First-principles data

Calculations on SrCaMn8As4 [P2/m] with r²SCAN (remark: doubtful: the cells may be in different spin or electronic states, so their differences needn't come from the stated change) yield an electronic density of states near the Fermi level (within about 0.4 eV) of 0.577 states/eV per atom, a spin polarization near E_F of -23.67 % and a max. atomic spin moment m_s of 3.775 μ_B.
With r²SCAN, we obtain for Y3Sc2SiTe5 [C2/m] an electronic density of states near the Fermi level (within about 0.4 eV) of 0.302 states/eV per atom.
Calculations on Al6Se5S [P3m1] (+3% biaxial strain in the (0001) plane) with r²SCAN+D3(BJ) yield a directionally averaged hole effective mass (harmonic mean) of 0.499 mₑ, an E_strain of 16.19 meV atom⁻¹ and a mean in-plane stress (negative in compression) of 3.433 GPa.
Calculations on AlNbO4 [Cmcm] with RPA@r²SCAN yield an E_f of -2.87 eV per atom.
Calculations on Zn2CuGaSe4 [Fmm2] with r²SCAN yield a median optical transition energy E_med of 5.358 eV.
With PBEsol, we obtain for Cu2InAlO4 [P2/m] (at 4.5 GPa) a cell volume per atom of 11.4 Å^3/atom.
Calculations on MgCr3VTe8 [R3m] with HSE06 yield a calculated VBM–CBM gap of 0.00 eV.
Calculations on Ta7Co [Im-3m] (on the lattice of V7Co) with HSE06 yield a magnetic moment of 0.09 μB/atom.